Computed values

| formula | symmetry | system | method | ionization energy [eV] |
|---|---|---|---|---|
| potassium vanadium bromide (K2VBr6) | C2/m | (001) surface plane, d_slab = 11.8 Å | r2SCAN | 6.1 |
| rubidium beryllium iodide (RbBeI3) | C2/m | (001) surface plane, d_slab = 18.0 Å | LDA | 5.9 |